[HSE] Al on Si's site near the interface of SiO2 on the polar faces of Al0.25Ga0.75N, 5.9 Å into the amorphous SiO2 from interface 1, the metal face, (0001), of Al0.25Ga0.75N against SiO2, at a site bonded to 4 O (remark: one site in one model; this method missed its lab check): vertical charge transition level above the Al0.25Ga0.75N VBM (charge 0 → -1) = 2.32 eV, relaxation energy after the vertical transition from charge 0 to -1 = 1.68 eV, vertical charge transition level above the Al0.25Ga0.75N VBM (charge -1 → 0) = 0.00 eV, relaxation energy after the vertical transition from charge -1 to 0 = 0.63 eV, configuration-coordinate difference ΔQ between the 0 and -1 charge states = 4.2 amu^½ Å